First-principles data

Formula & Symmetry & Case & Functional & Density of states within about 0.4 eV of the Fermi level [states/eV per atom] \\
\hline
Ga$_4$PtSr$_2$Zn$_3$ & #21 & Au$_\text{Zn}$ defect (5-fold site), 1 in 9 & vdW-DF-cx & 0.427 \\
NaO$_4$Ti$_2$ & #227 & neutral N$_\text{i}$ defect, 28-atom cell & BEEF-vdW & 0.346 \\